MACE-MPA-0 (machine-learned potential) gives NbCuCoAg (Pmmm) an arithmetic mean of the Voigt and Reuss shear moduli of 38.18 GPa, a VRH Young's modulus of 105.5 GPa, a Poisson's ratio (Voigt–Reuss–Hill average) of 0.382, a longitudinal sound speed in the polycrystalline material of 4.676 km s⁻¹, a polycrystalline transverse sound velocity of 2.044 km s⁻¹ and a Debye temperature derived from elastic moduli of 280.6 K.

rigid-ion Morse (force field) predicts that Mn3Co2O5 (R-3m) has an arithmetic mean of the Voigt and Reuss shear moduli of 81.36 GPa, a VRH Young's modulus of 204.3 GPa, an elastic stiffness c11 of 246.9 GPa, an elastic stiffness c12 of 88.36 GPa, an elastic stiffness c13 of 82.13 GPa and an elastic stiffness c33 of 255.9 GPa.

PET-OMat-S (machine-learned potential) gives Co2CrGa Heusler alloy an arithmetic mean of the Voigt and Reuss shear moduli of 81.29 GPa, a VRH Young's modulus of 214.9 GPa, an elastic stiffness c11 of 255.8 GPa, an elastic stiffness c12 of 173.2 GPa, an elastic stiffness c44 of 127.6 GPa and a Poisson's ratio (Voigt–Reuss–Hill average) of 0.322.

PBEsol predicts that NaSr2SiI (P4mm) has an arithmetic mean of the Voigt and Reuss shear moduli of 6.82 GPa, a VRH Young's modulus of 17.58 GPa, an elastic stiffness c11 of 40.26 GPa, an elastic stiffness c12 of 9.10 GPa, an elastic stiffness c13 of 1.48 GPa and an elastic stiffness c33 of 25.66 GPa.